| crystal | symmetry | system | functional | remark | result | expt. |
|---|---|---|---|---|---|---|
| ordered WS₁.₂₅Se₀.₇₅ | P3m1 | - | HSE06@PBE | - | computed smallest direct gap 1.746 eV | - |
| ordered PbZr₀.₅Ti₀.₅O₃ | P4/mmm | - | hybrid DFT (HSE06) | - | computed smallest direct gap 2.830 eV | - |
| Ti4STe7 | P3m1 | - | rev-vdW-DF2 | - | atomic volume 26.1 A^3/atom | - |
| CsKSiF₆ | F-43m | -0.75% uniaxial strain along [110] | DFT-PBEsol | - | crystal density 3.348 g/cc; average nearest-neighbor distance ⟨dNN⟩ 2.004 Å; shortest F–neighbor distance in the first coordination shell 1.711 Å; maximum first-shell F–neighbour separation r_max 1.712 Å; average transverse strain 0.271 % | - |
| NbP | P-6m2 | - | revPBE | doubtful: it includes the strain energy of another functional's geometry | E − E(I41md) 7.46 meV atom⁻¹ | - |
| ordered Si₁.₅Ge₁.₅N₄ | Pm | +2.4% biaxial strain in the (001) plane | DFT-PBE | - | maximum first-shell Si–neighbour separation r_max 1.813 Å; lattice strain perpendicular to the (001) planes -1.747 % | - |
| ordered Cs₀.₅Rb₀.₅Os₂O₆ | I-4m2 | -3% biaxial strain in the (001) plane | PW91 | - | electronic DOS in a window of about ±0.4 eV centered on the Fermi energy 0.498 states/eV per atom | - |
| Ga₂AlP₃ | P3m1 | -1% uniaxial strain along [0001] | DFT-PBEsol | - | atomic volume 20.1 A^3/atom | - |
| CsCl-type MgAu | - | - | DFT (LDA) | - | electronic DOS in a window of about ±0.2 eV centered on the Fermi energy 0.282 states/eV per atom; Fermi velocity averaged over the Fermi surface 13.46 10⁵ m/s | - |
| HfO2 | P42/nmc | +2% biaxial strain in the (110) plane, other dimensions held | DFT-PBEsol | - | computed E_gap 4.55 eV | unstrained HfO2 (phase not stated): band gap 5.8 eV (approximate) |
| Sc2O3 | R-3 | - | MACE-MPA-0 (machine-learned potential) | - | heat of formation -3.61 eV per atom | Sc2O3 (Ia-3): formation enthalpy -1918.8 kJ/mol (298 K) |
| Hf₂ZrS₆ | - | ultrathin sheet | DFT-PBEsol | - | ionisation energy 6.33 eV | - |
| K₂PtH₆ | Fm-3m | +1.2% biaxial strain in the (110) plane | DFT-PBE | - | atomic volume 15.4 A^3/atom | - |
| Pb₆SSe₅ | C2/m | - | PW91 | - | atomic volume 30.0 A^3/atom | - |
| Ca₃ZnO₄ | Pm-3m | - | MACE-MPA-0 (machine-learned potential) | - | heat of formation -2.63 eV per atom | - |
| defect chalcopyrite HgIn₂Se₄ | - | -0.75% biaxial strain in the (001) plane | DFT-PBE | without LO-TO splitting | highest optical phonon frequency at Γ 203 cm⁻¹ | - |